Co4Pd3Ni in Amm2, (001)-plane biaxial strain: -1% | DFT (PBEsol) | volume per atom: 12.0 Å3/atom
BaSrHf2O6 in P4/mmm, P4/mmm order with 67% unlike pairs | rev-vdW-DF2 (remark: doubtful: it includes the strain energy of another functional's geometry) | energy measured from that of the P4/mmm ordering with an unlike-pair fraction of 33%: 2.357 meV/atom
K2CrO4 in Cmcm | MACE-MPA-0 (machine-learned potential) | B0: 25 GPa; vs observed: K2CrO4 (Pnma): bulk modulus = 26 GPa
HfMo2N3 in P-3m1 | DFT (PBE) | average DOS within approximately ±0.2 eV of the Fermi level: 0.525 states/eV per atom
cubic SrTiO3 in Pm-3m, shear strain of +1.5% between the [110] and [001] directions | rigid-ion Morse (force field) | E(ε) − E(0): 1.067 meV/atom | σ_shear: 1.889 GPa
ordered Sn0.1Ge0.2Si0.7 in R3m | GFN1-xTB (tight binding) | volume per atom: 23.3 Å3/atom
Co4N in Pm-3m, on the lattice of Mn4N | SevenNet-l3i5 (machine-learned potential) | B0: 197 GPa
ordered Sn0.125Si0.875 in P3m1 | DFT (PBEsol) | volume per atom: 21.6 Å3/atom